Computed values

Q: What does r2SCAN+rVV10 give for Fr₂CuNbS₄ (space group Fddd)?
A: The volume is 31.0 Å³ per atom.

Task: estimate the r2SCAN+rVV10 result for YPS₄ (space group P2₁/c).
Answer: mean electron effective mass 1.50 electron masses

Task: estimate the r2SCAN result for NbRu₃Al₂ (space group P4/mmm).
Answer: field gradient Vzz (Nb) 1.96 ×10²¹ V/m², field gradient's asymmetry (Nb) 0.00, quadrupole coupling size (Nb) 15.2 MHz, highest NQR line (Nb) 2.53 MHz, field gradient Vzz (Al) -0.37 ×10²¹ V/m² and field gradient's asymmetry (Al) 0.00

Task: estimate the r2SCAN result for V₃WCr₄ (space group P4/mmm).
Answer: states at Fermi level with spin-orbit coupling 0.75 per eV per atom and cohesive energy with spin-orbit coupling 4.38 eV/atom